Simulation summary

When Ca5Mg (P4/mmm) is calculated with LDA, the mean atomic volume is 36.9 Å3/atom.
When the Cl_Se defect (next to 1 Si and 1 Sn) in monoclinic SnGe2SiSe8 (P2) (1 in every 16 substituted) is calculated with LDA (remark: doubtful: it includes the strain energy of another functional's geometry), the substitutional energy is -0.21 eV.
We ran GGA-PBEsol on the (10-11) surface of RuNi2Cu2 (R-3m) (8.8 Å film) and found that its work function is 4.81 eV.
We ran HISS on the neutral H_i defect in monoclinic Sn3GeSi10 (Cm) (42 atoms per supercell) and found that its DOS within ~0.4 eV of EF is 0.047 states/eV per atom.
When monoclinic Ca6LiNa2N3Se3 (C2/m) is calculated with HSE (remark: doubtful: it includes the strain energy of another functional's geometry), the excess enthalpy over a mechanical mixture of P4/mmm LiCa2NSe and P4/mmm NaCa2NSe is -1.615 meV atom⁻¹.
When the Ga_Al defect in hexagonal AlSc4N3 (P6_3/mmc) (16.7% Ga-doped) is calculated with BEEF-vdW, the DOS within ~0.4 eV of EF is 0.262 states/eV per atom.
We ran r²SCAN on the Au_Hg defect in orthorhombic ordered Mg0.75Hg0.25Se (Pmn2_1) (1 in every 4 substituted) and found that its substitutional energy is 1.70 eV.
When the neutral V_Hf defect in trigonal HfScN (P3m1) (27-atom supercell, elemental reference states) is calculated with vdW-DF-cx (remark: doubtful: it includes the strain energy of another functional's geometry), the defect formation enthalpy ΔHf is 3.64 eV.
We ran GGA-PBEsol on the neutral B_i defect in tetragonal Pd9MnTi2 (P4/mmm) (48 atoms per supercell) and found that its greatest distance moved by any host atom is 0.098 angstrom.
When Ta substituting for Ga in Cr2GaC MAX phase (P63/mmc) (1 in 8) is calculated with r²SCAN (remark: doubtful), the substitutional energy is -1.47 eV.
We ran GGA-PBEsol on orthorhombic Al6AgCu2Co6 (Fmmm) and found that its mass density is 6.772 g/cm^3, its average nearest-neighbor distance ⟨dNN⟩ is 2.463 angstrom, its unit-cell edge length a is 3.970 angstrom, its b-axis length is 11.92 angstrom, its c is 15.56 angstrom and its average distance from Cu to its 14 nearest neighbors is 2.771 angstrom.
When the neutral Cd_Zn defect (site 1 of 2) in orthorhombic Zn2CdTe3 (C222_1) (24 atoms per supercell) is calculated with revPBE0, the computed maximum gap around the Fermi energy is 2.741 eV and the computed electronic gap between occupied and empty levels is 2.741 eV.
When the neutral V_Hf defect in rhombohedral MoZr2HfC4 (R3m) (32-atom supercell, elemental reference states) is calculated with HSE (remark: doubtful: it includes the strain energy of another functional's geometry), the defect formation enthalpy ΔHf is 8.75 eV.
We ran r2SCAN+D3(BJ)-ATM+SOC on the (110) surface of HfZr2Cu (P4/mmm) (8.9 Å film) and found that its work function is 3.88 eV.
When Sc4Rh2PdZn (R-3m) is calculated with rev-vdW-DF2, the DOS within ~0.4 eV of EF is 0.621 states/eV per atom.
When tetragonal ordered Ta0.2Nb0.8 (001) (I4/m) (9.8 Å thin film) is calculated with r²SCAN, the average nearest-neighbor distance ⟨dNN⟩ is 2.767 angstrom, the vertical distance between the film's topmost and bottommost nuclei is 7.920 angstrom and the min. internuclear distance is 2.725 angstrom.